Computed values

[HSE] β-Si3N4 (P63/m), Cd on Si's site, charge 0, spin 1, about Cs symmetry, nucleus: Si with 4 N at 1.71 to 1.73 Å, 1.73 Å from the atom with the most spin, mean of 3 alike (remark: the isotropic part lacks core polarization): smallest-magnitude principal value of the ²⁹Si hyperfine tensor = 13.4 MHz, middle principal silicon-29 HFC value by magnitude = 13.6 MHz, largest-magnitude principal component of A(²⁹Si) = 14.0 MHz